DFT results

Rb3TlCe2Se6 [C2/m, No. 12]
functional: r²SCAN+rVV10
nearest neighbours (Ce–Se): 2.88 Å
nearest neighbours (Tl–Se): 3.19 Å
nearest neighbours (Rb–Se): 3.28 Å

C12H8CdI2N4O [P21, No. 4]
functional: r²SCAN+rVV10
nearest neighbours (C–H): 1.08 Å
nearest neighbours (C–N): 1.30 Å
nearest neighbours (C–O): 1.34 Å
nearest neighbours (C–C): 1.38 Å
nearest neighbours (Cd–N): 2.36 Å
nearest neighbours (Cd–I): 2.77 Å